{"compound": "(010)-oriented Hg2Zn3S4Se surface", "space_group": "Imm2", "system": "t_film = 7.9 Å", "method": "DFT (PBEsol)", "surface energy [J/m2]": 0.35}
{"compound": "(100)-oriented B27 TiSi surface", "system": "t_film = 16.1 Å", "method": "CHGNet 0.3.0 (machine-learned potential)", "surface energy [J/m2]": 1.57}
{"compound": "(10-10)-oriented Cs2ClBr surface", "space_group": "R-3m", "system": "t_film = 5.9 Å", "method": "r2SCAN+SOC", "remark": "doubtful: it includes the strain energy of another functional's geometry", "surface energy [J/m2]": 0.17}
{"compound": "MgCu2O3", "space_group": "Pmmn", "system": "(010) surface, 9.5 Å film", "method": "revPBE+D3(BJ)", "remark": "doubtful: it includes the strain energy of another functional's geometry", "surface energy [J/m2]": 1.81}
{"compound": "(100)-oriented LuInO3 surface", "space_group": "C2/m", "system": "t_film = 5.8 Å", "method": "DFT (PBE)", "surface energy [J/m2]": 0.85}
{"compound": "Sn2GeSeTe2", "space_group": "P3m1", "system": "(11-20) surface, 6.4 Å film", "method": "revTPSS", "remark": "doubtful: it includes the strain energy of another functional's geometry", "surface energy [J/m2]": 0.36}
{"compound": "(11-20)-oriented Pb5S4Se surface", "space_group": "R-3m", "system": "t_film = 8.6 Å", "method": "BLYP", "remark": "doubtful: it includes the strain energy of another functional's geometry", "surface energy [J/m2]": 0.12}
{"compound": "(010)-oriented Al2GeSiO7 surface", "space_group": "Cm", "system": "t_film = 7.8 Å", "method": "DFT (PBE)", "remark": "doubtful: it includes the strain energy of another functional's geometry", "surface energy [J/m2]": 1.47}
{"compound": "(110)-oriented Fe3NiB2 surface", "space_group": "Fmm2", "system": "t_film = 5.4 Å", "method": "DFT-LDA", "remark": "doubtful: it includes the strain energy of another functional's geometry", "surface energy [J/m2]": 3.37}
{"compound": "(010)-oriented HfPtSi surface", "space_group": "Pnma", "system": "t_film = 7.8 Å", "method": "DFT (PBE)", "surface energy [J/m2]": 2.26}
{"compound": "wurtzite GaAs", "space_group": "P63mc", "system": "(10-10) surface, 10.6 Å film", "method": "bond-order (force field)", "surface energy [J/m2]": 0.94, "experimental value": "GaAs (zinc-blende, F-43m): surface energy 0.86 J/m² ((110) face)"}
{"compound": "(010)-oriented In3AsSb2 surface", "space_group": "Imm2", "system": "t_film = 20.7 Å", "method": "DFT (PBE)", "surface energy [J/m2]": 0.35}